Simulation summary

[PET-OMat-S (machine-learned potential)] indium aluminum nitride (In₃Al₅N₈) (Cm), neutral V_In center (site 3 of 3), 48-atom cell, from the pure elements: formation energy = 5.7 eV
[PET-OMAD-S (machine-learned potential)] Ta-Nb-Rh compound Ta₅NbRh₂ (P-4m2), neutral Ta_Rh center, 32-atom cell, from the pure elements: formation energy = 1.2 eV
[HSE06 hybrid DFT] RuCo3Si8 (Fmmm), neutral Co vacancy (site 1 of 2), 24-atom cell, from the pure elements (remark: doubtful: it includes the strain energy of another functional's geometry): formation energy = 1.6 eV
[HSE06 hybrid DFT] Zr6CoSe2 (P31m), neutral Se interstitial, 27-atom cell, from the pure elements (remark: doubtful: it includes the strain energy of another functional's geometry): formation energy = 2.3 eV
[DFT (PBEsol)] Pt₇PdGe₃Si₅ (Pm), neutral V_Pt center (next to 1 Ge, 4 Pt and 5 Si), 32-atom cell, from the pure elements: formation energy = 2.0 eV
[HSE06 hybrid DFT] Nb8As3P5 (Cmm2), neutral As-on-P antisite (site 2 of 3), 32-atom cell, from the pure elements (remark: doubtful: it includes the strain energy of another functional's geometry): formation energy = 0.6 eV
[rSCAN] lanthanum germanide (La₄Ge₃) (I-43d), neutral V_Ge center, 28-atom cell, Ge-rich (remark: doubtful: it includes the strain energy of another functional's geometry): formation energy = 2.9 eV
[PET-OMAD-S (machine-learned potential)] CdHg₃SeTe₃ (Amm2), neutral V_Se center, 32-atom cell, from the pure elements: formation energy = 1.9 eV
[PET-OMat-S (machine-learned potential)] uranium arsenide (U₃As₄) (I-43d), neutral V_U center, 28-atom cell, As-rich: formation energy = 1.0 eV
[HSE06 hybrid DFT] VWRh6 (P-6m2), neutral N interstitial, 24-atom cell, from the pure elements (remark: doubtful: it includes the strain energy of another functional's geometry): formation energy = 1.3 eV
[r2SCAN+rVV10] MnPt2Se6, neutral Se vacancy (next to 1 Mn and 2 Pt) in a sheet, 27-atom cell, from the pure elements (remark: doubtful: it includes the strain energy of another functional's geometry): formation energy = 1.8 eV
[PET-OMat-S (machine-learned potential)] scandium zirconium tin carbide (ScZrSnC) (P-3m1), neutral V_Sn center, 32-atom cell, from the pure elements: formation energy = 1.9 eV
[MACE-MPA-0 (machine-learned potential)] scandium aluminum niobium oxide (ScAlNb₂O₈) (Cm), neutral V_O center (site 3 of 8), 36-atom cell, from the pure elements: formation energy = 5.0 eV
[DFT-LDA] Ti-Pd compound Ti₃Pd₄ (R-3), neutral V_Ti center, 28-atom cell, Pd-rich (remark: doubtful: it includes the strain energy of another functional's geometry): formation energy = 0.9 eV
[DFT (PBEsol)] YScInN3 (C2), neutral Sc-on-Y antisite (site 2 of 2), 48-atom cell, from the pure elements: formation energy = -0.3 eV
[WC] GaAl5P2As4 (P3m1), neutral Ga-on-Al antisite (site 4 of 5), 48-atom cell, from the pure elements (remark: doubtful: it includes the strain energy of another functional's geometry): formation energy = 0.4 eV
[HSE06 hybrid DFT] Pd-In compound PdIn (C2/m), neutral V_In center (next to 6 Pd), 30-atom cell, In-rich (remark: doubtful: it includes the strain energy of another functional's geometry): formation energy = 1.6 eV
[r2SCAN meta-GGA] Pb₄CdSTe₄ (P-1), neutral Cdᵢ center, 30-atom cell, from the pure elements: formation energy = 1.9 eV
[rVV10] Sc2Bi3SbTe9 (P1), neutral Te vacancy (site 6 of 9), 30-atom cell, from the pure elements: formation energy = 1.8 eV
[DFT (PBEsol)] strontium mercury oxide (SrHgO₂) (R-3m), neutral Hg_Sr center, 28-atom cell, from the pure elements: formation energy = 6.0 eV
[rVV10] HfTi4S10 (P-3m1), neutral S vacancy (site 2 of 5), 60-atom cell, from the pure elements: formation energy = 2.7 eV
[HSE06 hybrid DFT] cobalt palladium arsenide (CoPdAs₆) (C2/m), neutral V_Pd center, 32-atom cell, from the pure elements (remark: doubtful: it includes the strain energy of another functional's geometry): formation energy = 2.5 eV
[HSE06 hybrid DFT] tantalum tungsten molybdenum arsenide (TaW₂MoAs₆) (Cm), neutral Ta_W center (6-fold site), 30-atom cell, from the pure elements (remark: doubtful: it includes the strain energy of another functional's geometry): formation energy = -0.7 eV
[MACE-MPA-0 (machine-learned potential)] Pd2Au5Ag (Pbam), neutral Au vacancy (site 2 of 3), 32-atom cell, from the pure elements: formation energy = 1.0 eV
[HSE06 hybrid DFT] hafnium iridium germanide (HfIrGe) (Pnma), neutral Irᵢ center, 24-atom cell, from the pure elements (remark: doubtful: it includes the strain energy of another functional's geometry): formation energy = 4.0 eV
[PET-OMAD-S (machine-learned potential)] Ge₆SSeTe₄ (P1), neutral V_Ge center (next to 1 S and 5 Te), 24-atom cell, from the pure elements: formation energy = 0.3 eV
[DFT (PBEsol)] MgTi2FeIr2Ga2 (P-4m2), neutral Ti-on-Ga antisite, 32-atom cell, from the pure elements: formation energy = 0.1 eV
[r2SCAN meta-GGA] Mo5Cr4 (I4/mmm), neutral Cr vacancy, 27-atom cell, Cr-rich (remark: doubtful): formation energy = 2.8 eV
[PET-OMat-S (machine-learned potential)] Cs2CuAuCl2Br4 (I4/mmm), neutral Cs vacancy, 30-atom cell, from the pure elements: formation energy = 4.3 eV
[r2SCAN+rVV10+SOC] rhodium platinum germanide (RhPtGe) (F-43m), neutral Rh_Ge center, 24-atom cell, from the pure elements: formation energy = 3.7 eV
[HSE06 hybrid DFT] Ba4Ag3Ga (Pmm2), neutral Ba vacancy (next to 5 Ag and 2 Ga), 32-atom cell, from the pure elements (remark: doubtful: it includes the strain energy of another functional's geometry): formation energy = 1.6 eV
[r2SCAN meta-GGA] ScHf4In5 (P4/mmm), neutral Sc vacancy, 40-atom cell, from the pure elements: formation energy = 1.1 eV